First-principles data

transition-state theory on HSE06-D3(BJ)//r²SCAN+rVV10 run on amorphous SiO2 with 4.1 OH per 100 Å² of surface, MoOF4 adsorbed, 1.45 nm² supercell (remark: not checked against measurements; one patch of a glass that a learned potential made; the slab has a lower form) finished: Arrhenius activation energy for molecular desorption (250 °C) = 0.89 eV, log10 of the rate constant for non-dissociative desorption in s⁻¹ at 150 °C = 6.8, log10 of the rate constant for non-dissociative desorption in s⁻¹ at 250 °C = 8.8, log10 of the rate constant for non-dissociative desorption in s⁻¹ at 350 °C = 10.2, log10 of the rate constant for non-dissociative desorption in s⁻¹ at 450 °C = 11.1
transition-state theory on optB88-vdW//r²SCAN+rVV10 run on clean W(110), tetrakis(dimethylamido)hafnium adsorbed on a full inhibitor layer of methanethiol (bound by MeSH → CH3S* + ½ H2; 8.1 per nm²), 1.48 nm² supercell (remark: not checked against measurements; with estimated vibrations) finished: Arrhenius activation energy for molecular desorption (250 °C) = 0.83 eV, log10 of the rate constant for non-dissociative desorption in s⁻¹ at 150 °C = 9.2, log10 of the rate constant for non-dissociative desorption in s⁻¹ at 250 °C = 11.1, log10 of the rate constant for non-dissociative desorption in s⁻¹ at 350 °C = 12.4
transition-state theory on rev-vdW-DF2//r²SCAN+rVV10 run on clean Ru(0001), tricarbonyl(2,3-dimethylbutadiene)ruthenium adsorbed on a full inhibitor layer of (dimethylamino)trimethylsilane (bound by SiMe3(NMe2) → SiC5H14N* + ½ H2; 1.9 per nm²), less one molecule per cell,, 1.57 nm² supercell (remark: not checked against measurements; with estimated vibrations) finished: Arrhenius activation energy for molecular desorption (250 °C) = 3.58 eV, log10 of the rate constant for non-dissociative desorption in s⁻¹ at 150 °C = -22.9, log10 of the rate constant for non-dissociative desorption in s⁻¹ at 250 °C = -14.7, log10 of the rate constant for non-dissociative desorption in s⁻¹ at 350 °C = -9.2
transition-state theory on optB88-vdW//r²SCAN+rVV10 run on clean Mo(110), 2,2,6,6-tetramethyl-3,5-heptanedione (enol) adsorbed, 1.54 nm² supercell (remark: not checked against measurements) finished: Arrhenius activation energy for molecular desorption (250 °C) = 2.76 eV, log10 of the rate constant for non-dissociative desorption in s⁻¹ at 150 °C = -13.1, log10 of the rate constant for non-dissociative desorption in s⁻¹ at 250 °C = -6.8, log10 of the rate constant for non-dissociative desorption in s⁻¹ at 350 °C = -2.5, log10 of the rate constant for non-dissociative desorption in s⁻¹ at 450 °C = 0.5
transition-state theory on r²SCAN+rVV10 run on amorphous HfO2 with 6.7 OH per 100 Å² of surface, MoO2Cl2 adsorbed, 1.19 nm² supercell (remark: not checked against measurements; one patch of a glass that a learned potential made) finished: Arrhenius activation energy for molecular desorption (250 °C) = 1.82 eV, log10 of the pre-exponential for desorption of the adsorbed molecule without reaction, in s⁻¹, at 250 °C = 18.3, log10 of the rate constant for non-dissociative desorption in s⁻¹ at 150 °C = -3.4, log10 of the rate constant for non-dissociative desorption in s⁻¹ at 250 °C = 0.8, log10 of the rate constant for non-dissociative desorption in s⁻¹ at 350 °C = 3.6, log10 of the rate constant for non-dissociative desorption in s⁻¹ at 450 °C = 5.6
transition-state theory on ωB97M-V//r²SCAN+rVV10 run on amorphous Si3N4 with surface densities of 4.3 NH2 and 4.3 NH per nm², (ethylcyclopentadienyl)(pyrrolyl)ruthenium adsorbed on a full inhibitor layer of acetic acid (bound by AcOH + NH2* → C2H3O2* + NH3; 4.3 per nm²), less one molecule per cell,, 1.16 nm² supercell (remark: not checked against measurements; one patch of a glass that a learned potential made; the slab has a lower form; with estimated vibrations) finished: Arrhenius activation energy for molecular desorption (250 °C) = 1.09 eV, log10 of the rate constant for non-dissociative desorption in s⁻¹ at 150 °C = 5.0, log10 of the rate constant for non-dissociative desorption in s⁻¹ at 250 °C = 7.5, log10 of the rate constant for non-dissociative desorption in s⁻¹ at 350 °C = 9.1
transition-state theory on optB88-vdW//r²SCAN+rVV10 run on amorphous Al2O3 with 7.2 OH per 100 Å² of surface, tricarbonyl(cycloheptatriene)molybdenum adsorbed on a full inhibitor layer of (dimethylamino)trimethylsilane (bound by SiMe3(NMe2) + H* → SiC3H9* + C2H7N; 2.7 per nm²), less one molecule per cell,, 1.11 nm² supercell (remark: not checked against measurements; one patch of a glass that a learned potential made; the slab has a lower form; with estimated vibrations) finished: Arrhenius activation energy for molecular desorption (250 °C) = 1.15 eV, log10 of the rate constant for non-dissociative desorption in s⁻¹ at 150 °C = 6.2, log10 of the rate constant for non-dissociative desorption in s⁻¹ at 250 °C = 8.8, log10 of the rate constant for non-dissociative desorption in s⁻¹ at 350 °C = 10.6